Calculated properties

C8H16N4O5 (P2_1, #4); r2SCAN with spin–orbit coupling; valence-band spin-splitting energy: 0.00 meV; magnitude of the conduction-band spin splitting: 0.00 meV
CoCuGeS4 (Imma, #74); r2SCAN with spin–orbit coupling; valence-band spin-splitting energy: 0.00 meV; linear spin-splitting coefficient for holes: 0.00 eV Å; magnitude of the conduction-band spin splitting: 0.00 meV; spin-splitting parameter α of the conduction band: 0.00 eV Å
Tl2PbBe2F8 (R-3m); r2SCAN with spin–orbit coupling; valence-band spin-splitting energy: 0.00 meV; linear spin-splitting coefficient for holes: 0.00 eV Å; magnitude of the conduction-band spin splitting: 0.00 meV; spin-splitting parameter α of the conduction band: 0.00 eV Å
FrTaF6 (R-3); r2SCAN with spin–orbit coupling; valence-band spin-splitting energy: 0.00 meV; linear spin-splitting coefficient for holes: 0.00 eV Å; spin-orbit split-off energy of the conduction band: 0.48 eV; magnitude of the conduction-band spin splitting: 0.00 meV; spin-splitting parameter α of the conduction band: 0.00 eV Å
ZnCs2H4 (Pnma, #62); r2SCAN with spin–orbit coupling; valence-band spin-splitting energy: 0.00 meV; linear spin-splitting coefficient for holes: 0.00 eV Å; magnitude of the conduction-band spin splitting: 0.00 meV; spin-splitting parameter α of the conduction band: 0.00 eV Å
SrCI (C2/m); r2SCAN with spin–orbit coupling; valence-band spin-splitting energy: 0.00 meV; linear spin-splitting coefficient for holes: 0.00 eV Å; magnitude of the conduction-band spin splitting: 0.00 meV; spin-splitting parameter α of the conduction band: 0.00 eV Å
Tl3V5O14 (P31m); r2SCAN with spin–orbit coupling; valence-band spin-splitting energy: 0.00 meV; magnitude of the conduction-band spin splitting: 0.00 meV
SnZnTl2Br6 (R-3, #148); r2SCAN with spin–orbit coupling; valence-band spin-splitting energy: 0.00 meV; linear spin-splitting coefficient for holes: 0.00 eV Å; magnitude of the conduction-band spin splitting: 0.00 meV; spin-splitting parameter α of the conduction band: 0.00 eV Å